formula  case  theory  net atomic charge of germanium in the Hirshfeld scheme [e]  net atomic charge of bromine in the Hirshfeld scheme [e]  net atomic charge of iodine in the Hirshfeld scheme [e]
gaseous GeBrI  name: bromoiodogermylene  ωB97X-D3(BJ)  0.30  -0.17  -0.13